α″-Fe8N, (101) face, 4.1 Å thick layer / DFT (PBEsol) / specific surface energy 2.7 J m⁻²
LaC8 in P6/mmm, (10-11) surface, 9.5 Å film / r2SCAN+SOC / specific surface energy 1.6 J m⁻²
trigonal ZnHfN2 in P3m1, (11-20) face, 6.5 Å thick layer / DFT (PBEsol) / specific surface energy 1.6 J m⁻²
HfZn2Ga2 in Cmcm, (110) surface, 7.6 Å film / r2SCAN meta-GGA / specific surface energy 1.5 J m⁻²
tetragonal Nb2RhCo2 in P4/mbm, (100) face, 13.5 Å thick layer / HSEsol (remark: doubtful: it includes the strain energy of another functional's geometry) / specific surface energy 3.2 J m⁻²
hexagonal Ti4SnN2O in P-6m2, (11-20) face, 4.6 Å thick layer / DFT-LDA (remark: doubtful: it includes the strain energy of another functional's geometry) / specific surface energy 2.2 J m⁻²
tetragonal CaCo2Si2 in I4/mmm, (100) face, 11.5 Å thick layer / HSEsol (remark: doubtful: it includes the strain energy of another functional's geometry) / specific surface energy 2.2 J m⁻²
trigonal BaSrAg2Zn2 in P-3m1, (11-20) face, 4.6 Å thick layer / optB88-vdW (remark: doubtful: it includes the strain energy of another functional's geometry) / specific surface energy 0.9 J m⁻²
monoclinic ZrTi2Nb6 in C2/m, (010) face, 9.2 Å thick layer / HSE06 hybrid DFT (remark: doubtful: it includes the strain energy of another functional's geometry) / specific surface energy 2.0 J m⁻²
tetragonal RhNiCu4 in P4/mmm, (110) face, 5.4 Å thick layer / DFT-LDA (remark: doubtful) / specific surface energy 2.6 J m⁻²
triclinic ScAu8Ga2 in P-1, (010) face, 9.8 Å thick layer / r2SCAN meta-GGA (remark: doubtful: it includes the strain energy of another functional's geometry) / specific surface energy 0.8 J m⁻²
orthorhombic Sr3Al2Sn2 in Immm, (100) face, 8.9 Å thick layer / HSE06 hybrid DFT (remark: doubtful: it includes the strain energy of another functional's geometry) / specific surface energy 0.9 J m⁻²
Zn3SSeTe in Imm2, (100) surface, 6.0 Å film / r2SCAN+D3(BJ) / specific surface energy 0.6 J m⁻²
monoclinic AuSn4Sb2 in C2/m, (100) face, 11.9 Å thick layer / DFT (PBEsol) / specific surface energy 0.4 J m⁻²
monoclinic Be2Zn3SSe4 in Cm, (010) face, 7.6 Å thick layer / DFT (PBEsol) / specific surface energy 0.4 J m⁻²
trigonal Cd5ZnTe6 in P31m, (10-10) face, 13.6 Å thick layer / DFT (PBEsol) / specific surface energy 0.2 J m⁻²